DFT results

formula & system & functional & remark & result \\
\hline
HCN adsorbed on Rh(211) & - & detailed balance with unit sticking on rev-vdW-DF2 & this method missed its lab check on binding energies & lg(k_des/s⁻¹) at T = 200 °C -6.2; lg(k_des/s⁻¹) at T = 300 °C -2.2; lg(k_des/s⁻¹) at T = 400 °C 0.7 \\
F-43m InP host with cadmium incorporated at 3.7% of the indium lattice positions (7.3×10²⁰ cm⁻³) & periodic array of neutral dopants, at the undoped r2SCAN+rVV10 lattice, no spin-orbit coupling & LAK on r²SCAN geometries & not checked against measurements & hole Fermi energy measured down from the top of the valence band 0.180 eV; conduction band minimum relative to the Fermi level 1.735 eV \\
atomic F adsorbed on Al-terminated θ-CuAl2(001) precovered with 10.9 F per nm² & 1.46 nm² cell & rev-vdW-DF2 & this method missed its lab check on clean surfaces; the surface itself rearranges; the layer has a lower arrangement that the search missed; the search may have missed a lower arrangement of the layer; may include a further rebuilding of the surface & Ead (negative = bound) -6.51 eV; change in adsorption energy relative to the clean surface (positive = weaker binding) -0.87 eV \\
reaction Ni(tmeda)Cl2* → Ni(CH3N(CH3)CH2CHN(CH3)CH3)Cl2* + H* on Al/Ni-terminated NiAl(110) precovered with 6.1 Cl per nm² & 1.64 nm² cell, tmeda: tetramethylethylenediamine & r²SCAN+rVV10//rev-vdW-DF2 & the same calculation in rev-vdW-DF2 missed its lab check on clean surfaces' barriers; the layer rearranges into a higher form than its reference, and a lower one may exist; the search may have missed a lower arrangement of the layer; may be bound too weakly, as this method favours another spin & activation energy (Ea) relative to the adsorbed reactant state 2.30 eV; transition-state level on the energy profile, with the gas-phase reactant as zero 0.83 eV; ΔΔE_TS (covered − clean, each vs. gas phase) 0.01 eV \\
tungsten disilicide & (3 2 1̄) face, C11b structure, unreconstructed, vicinal to (110), third lowest-energy edge termination in PBEsol at midway chemical potentials, whose least coordinated atom is W with 5 neighbours, with 1 fewer Si atom per period than the crystal and its terraces would have & DFT (PBEsol) & not checked against measurements & work function Φ 4.10 eV \\
amorphous InGaZnO4 of low density (4.75 g/cm³) & O atom (bonded to 2 Ga and 2 Zn; 3.44 Å from the defect) at an O vacancy (charge +2; the missing O was bonded to 2 In and 2 Zn; nearest metals Zn at 1.9 Å, Zn at 2.3 Å, In at 2.3 Å, In at 3.0 Å and Zn at 3.3 Å) & LAK on r²SCAN geometries & such values missed their lab check; a learned potential made the glass; the structure isn't a minimum in HSE06; includes a lasting rearrangement of the glass & C_Q(¹⁷O) 3.05 MHz \\
perovskite BaZrO3 & (110) film at -2% biaxial strain, space group Imma & DD-PBE0 on r²SCAN+rVV10 geometries & not checked against measurements & calculated E_gap 5.11 eV \\
gaseous CoCl2(PH3)⁺ & quintet, cation of: dichloro(phosphine)cobalt & r²SCAN-D4//ωB97X-D3(BJ) & a ground state's spin is unsure & triplet–quintet electronic energy gap, E(triplet) − E(quintet) 0.09 eV \\
bare (0001) face of ruthenium & reaction Hf(NMe2)4 → C8H23HfN4* + H* (by C-H scission; Hf(NMe2)4 = tetrakis(dimethylamido)hafnium) at a full inhibitor layer of 1,3-dimethylimidazol-2-ylidene (bound by IMe → C5H7N2* + ½ H2; 3.8 per nm²), 1.57 nm² cell & rev-vdW-DF2//r²SCAN+rVV10 & not checked against measurements; a higher saddle may lie on the way & ETS − E(separated reactants) 2.46 eV; activation energy Ea referenced to the adsorbed state 3.06 eV; change in transition-state energy on inhibition, inhibited minus uninhibited, most favourable site on each surface 5.30 eV \\
amorphous SiO₂ with 4.1 OH/nm² & reaction O-H* + SiMe3(NHSiMe3) → O-SiMe3* + SiMe3(NH2) (SiMe3(NHSiMe3) = hexamethyldisilazane), 1.45 nm² cell & ωB97M-V//r²SCAN+rVV10 & r2SCAN+rVV10 missed its lab check on barriers; one patch of a glass that a learned potential made; the reference surface relaxed to a lower form; the slab has a lower form & activation energy Ea referenced to the adsorbed state 0.48 eV; ETS − E(separated reactants) -0.60 eV; highest barrier measured from an on-path minimum 0.51 eV \\
gaseous CHBr3 & name: tribromomethane & B2GP-PLYP-D3(BJ)//ωB97X-D3(BJ) & - & vertical IP 10.21 eV \\
F atom loss from gaseous XeF₄ to form XeF₃ & - & PBE0-D3(BJ)//ωB97X-D3(BJ) & not checked against measurements & dissociation energy at 0 K 2.16 eV \\
bare (0001) face of cobalt & reaction Hf(NMe2)4 → C8H23HfN4* + H* (by C-H scission; Hf(NMe2)4 = tetrakis(dimethylamido)hafnium) at a full inhibitor layer of ethanol (bound by EtOH → C2H5O* + ½ H2; 5.4 per nm²), less one molecule per cell,, 1.47 nm² cell, gas at 10 Pa & transition-state theory on r²SCAN+rVV10 & not checked against measurements; the reference layer relaxed to a lower form; with estimated vibrations & Arrhenius activation energy Ea with the adsorbed state as initial state, T = 250 °C 1.26 eV; log10 of the prefactor of the reaction from the adsorbed state in s⁻¹ at 250 °C 9.9; base-10 logarithm of the unimolecular rate constant from the adsorbed state in s⁻¹ at 250 °C -2.2; log10 kr (reverse reaction, kr in s⁻¹) at 250 °C 5.2; log10 of the reactive sticking coefficient at 250 °C -16.0 \\
iPr-dad adsorbed on Al/Co-terminated CoAl(110) & iPr-dad: 1,4-diisopropyl-1,4-diazabutadiene & detailed balance with unit sticking on r²SCAN+rVV10//rev-vdW-DF2 & the same calculation in rev-vdW-DF2 missed its lab check on binding energies; the slab's lower magnetic state isn't used & lg(k_des/s⁻¹) at T = 200 °C -17.8; lg(k_des/s⁻¹) at T = 300 °C -11.2; lg(k_des/s⁻¹) at T = 400 °C -6.6 \\
layered hexagonal (held flat) GaN with Sc on 41.7% of the cation sites & stress-free, one quasi-random Ga28Sc20N48 cell & DFT-LDA & not checked against measurements & energy difference from the wurtzite phase, E − E_wurtzite 114.3 meV per formula unit \\
monoclinic zirconia & fluorine at the oxygen position neighboring interstitial fluorine, charge 0, on the O site with 3 Zr at 2.05 to 2.16 Å, atom: F with 1 F at 2.24 Å, 3 Zr at 2.27 to 2.44 Å and 7 O at 2.39 to 2.87 Å, part of the defect & r²SCAN ΔSCF & such values missed their lab check, which had only other elements & F 1s core-level binding energy shift relative to substitutional F on the O site in charge state +1 -1.62 eV; initial-state contribution to the F 1s core-level shift relative to substitutional F on the O site in charge state +1 -1.44 eV; final-state relaxation contribution to the F 1s BE shift (reference: F on the O sublattice at charge +1) -0.18 eV \\